formula & space group & case & expt. & method & E$_{vac}$ − E$_{F}$ [eV] \\
\hline
Ca$_{5}$Pt$_{3}$ (10-12) & P6$_{3}$/mcm, No. 193 & - & - & DFT (r2SCAN) & 2.81 \\
K$_{4}$Zr$_{3}$Se$_{6}$ (0001) & R-3m, No. 166 & - & - & r²SCAN+rVV10 & 3.04 \\
Ti$_{6}$TaRu$_{7}$ (02-21) & R-3, No. 148 & - & - & DFT (r2SCAN) & 3.91 \\
LaCo$_{9}$Ge$_{4}$ (110) & I4/mcm, No. 140 & - & - & DFT (r2SCAN) & 3.62 \\
YPd4HgCd & Cmmm & (171) surface & - & DFT (LDA) & 4.58 \\
PtCu$_{2}$Zn (221) & P4/mmm, No. 123 & - & - & r²SCAN+rVV10 & 4.82 \\
Hf$_{2}$Ti$_{5}$Al$_{13}$ (115) & P4/mmm, No. 123 & - & - & DFT (r2SCAN) & 4.39 \\
LiRh5In6 & Pmmn & (011) surface & - & r²SCAN+rVV10 & 3.88 \\
La4LuON4 & C2/m & (100) surface & - & r²SCAN+rVV10 & 2.57 \\
Nb$_{6}$O$_{13}$ (110) & C2/m, No. 12 & - & - & DFT (r2SCAN) & 3.68 \\
HfMnAs$_{2}$ (10-10) & P-3m1, No. 164 & - & - & DFT (r2SCAN) & 4.97 \\
Ti$_{3}$Au$_{4}$N$_{2}$ (01-13) & P-3m1, No. 164 & - & - & DFT-PBEsol & 4.30 \\
Rh$_{3}$In$_{6}$Te (100) & Fmm2, No. 42 & - & - & DFT (r2SCAN) & 4.21 \\
Ti2SiC & P63/mmc & (10-12) surface & - & r²SCAN+rVV10 & 3.46 \\
La$_{2}$Co$_{5}$Ga$_{2}$ (0001) & R-3m, No. 166 & - & - & DFT (r2SCAN) & 2.24 \\
alpha-manganese monoarsenide (10-11) & P6$_{3}$/mmc, No. 194 & - & - & DFT (r2SCAN) & 4.11 \\
orthorhombic tricopper germanide (001) & - & - & Cu3Ge (Pmmn): work function = 4.47 eV (epitaxial film on sapphire, average value, Kelvin probe force microscopy) & DFT (r2SCAN) & 4.63 \\
Mo$_{2}$GaB$_{2}$ (001) & I-4m2, No. 119 & - & - & DFT (r2SCAN) & 4.03 \\
Nb$_{3}$IrAl$_{2}$ (0001) & P6/mmm, No. 191 & - & - & DFT (r2SCAN) & 3.61 \\
LaNiSn$_{2}$ (111) & Cmcm, No. 63 & no spin & - & DFT (r2SCAN) & 4.01 \\
HfZr$_{2}$Ge (120) & P4$_{2}$/n, No. 86 & - & - & DFT-PBEsol & 3.78 \\
SrIr$_{2}$As$_{2}$ (001) & I4/mmm, No. 139 & - & - & r²SCAN+rVV10 & 1.99 \\
SmRu2Si2 & I4/mmm & (001) surface & - & DFT (LDA) & 2.66 \\
ZrNiSb (112) & Pnma, No. 62 & no spin & - & DFT (r2SCAN) & 4.20 \\
BaCuGe & P63/mmc & (11-24) surface & - & DFT (r2SCAN) & 2.95 \\
ThRu$_{2}$Si$_{2}$ (116) & I4/mmm, No. 139 & - & - & r²SCAN+rVV10 & 3.98 \\
SrCoAl & P4/nmm & (001) surface & - & DFT (r2SCAN) & 2.06 \\
Zr3Tl2B4 & P-6m2 & (0001) surface & - & DFT (r2SCAN) & 4.26 \\
Ca$_{8}$Sn$_{2}$Te$_{9}$ (01-16) & P-3m1, No. 164 & - & - & DFT (r2SCAN) & 4.37 \\
YPd5Hg2 & I4/mmm & (001) surface & - & DFT (LDA) & 4.38 \\
LaZr$_{4}$Ru$_{3}$Sn (001) & P4/nmm, No. 129 & - & - & DFT-PBEsol & 2.71 \\
full-Heusler Mn$_{2}$TiSi (110) & - & - & - & DFT (r2SCAN) & 4.53 \\